crystal & case & functional & remark & passivation reaction energy (negative if exothermic) exchanging atoms with hcp Y and hcp Hf (Fermi level at mid-gap of monoclinic HfO2) [eV] \\
\hline
O vacancy next to 2 substitutional Y on 2 Hf sites near the amorphous SiO2/monoclinic HfO2(001) interface & 0.2 Å into the monoclinic HfO2 from interface 1 & r2SCAN & one site in one model; the defect moves or rebonds away from this site; not checked against measurements & -0.32 \\